Computed values

[transition-state theory on r²SCAN+rVV10] otherwise H-covered Ge(001) with a (2×1) reconstruction, reaction SiH2Cl2(g) → SiH2Cl* + Cl* (dissociative adsorption; SiH2Cl goes to the Ge atom and Cl to the Sn atom) at the two atoms of one dimer (bare Ge and bare Sn), 2.56 nm² cell (remark: this method missed its lab check on barriers; a barrierless path may exist): log₁₀ of the rate of crossing the barrier from the gas, per free site, in s⁻¹, at p = 1 Torr and T = 300 °C = -0.2, log₁₀ of the rate of crossing the barrier from the gas, per free site, in s⁻¹, at p = 1 Torr and T = 400 °C = 0.0, log₁₀ of the rate of crossing the barrier from the gas, per free site, in s⁻¹, at p = 1 Torr and T = 500 °C = 0.2, lg(k/s⁻¹), adsorbed state → TS, at 300 °C = 7.4, lg(k/s⁻¹), adsorbed state → TS, at 400 °C = 8.1, lg(k/s⁻¹), adsorbed state → TS, at 500 °C = 8.6
[PBEsol at r²SCAN's lattice] wurtzite gallium mononitride, O_N center, charge +1, C3v symmetry, local vibrational mode: the highest of 2, 2-fold degenerate, in a phonon gap (remark: its lab check passed, but had no case like this): wave number within the harmonic approximation = 417 cm^-1
[PBEsol] polar Pca2₁ phase of ZrO2 with 6.25 cat.% Ti, clamped to the polar phase's (111) plane at 0% biaxial strain, in its own lowest orientation, one quasi-random Zr30Ti2O64 cell (remark: not checked against measurements): smallest of the three pseudocubic lattice parameters = 5.027 Å, intermediate pseudocubic lattice parameter = 5.052 Å, longest edge of the pseudocubic cell = 5.251 Å
[r²SCAN-D4/SMD//B3LYP-D4 with no outer waters] the aqueous conversion of [MnF(OH)(H2O)4]⁺ (octahedral, quintet) to [MnF(OH)(H2O)3]⁺ (square pyramidal, quintet), balanced by liquid water (remark: not checked against measurements): standard Gibbs free energy change at 25 °C = 23.5 kJ mol⁻¹
[r²SCAN ΔSCF on r²SCAN+rVV10 geometries] hydroxylated monoclinic HfO2(-111) surface (2.3 terminal OH/nm², 2.3 bridging OH/nm²), N atom (in C6H17HfN2O; bonded to 2 C and Hf, and to Hf of the surface) of the adsorbed product of the step O-Hf(NEtMe)3* + H2O → O-Hf(NEtMe)2(OH)* + HNEtMe (earlier: Hf(NEtMe)4 binds at O-H and loses NEtMe as HNEtMe), coverage 0.76 per nm² (remark: its lab check passed, but had no case like this; the product may have lower forms): N 1s BE (vs. E_vac of the adsorbate-free surface, one-point calibration to experiment) = 403.03 eV
[r2SCAN] Mo on Ti's site in amorphous TiSi, mean over sites (remark: a learned potential made the glass): q_Bader(Mo) = 0.05 e, V_B(Mo) = 17.1 Å³, Mo magnetic moment = 0.0 μ_B, nearest-neighbor distance of Mo = 2.50 Å
[r²SCAN-D4//PBE0-D3(BJ)] gas-phase reaction BCl2(SH) → BCl2 + SH (remark: not checked against measurements): bond dissociation enthalpy, ΔH_298 = 420.3 kJ mol⁻¹
[r2SCAN] amorphous oxide with a metal composition of In:Ga:Zn = 2:1:2, O atom (bonded to 2 Ga and 1 Zn; 3.81 Å from the defect) at interstitial H (charge -1; as H on metal; nearest metals Zn at 1.7 Å, Zn at 1.7 Å, In at 2.7 Å, In at 3.2 Å and Zn at 3.4 Å) (remark: not checked against measurements; a learned potential made the glass; usually not the lowest form at this charge; without the cell's charged background, about 0.2 eV higher per unit of positive charge; with the core hole its sign may differ): initial-state ΔBE(O 1s) vs. the O mean in the defect-free film = -0.20 eV, initial-state O 1s core-level binding energy shift relative to the same atom in the defect-free structure = -0.11 eV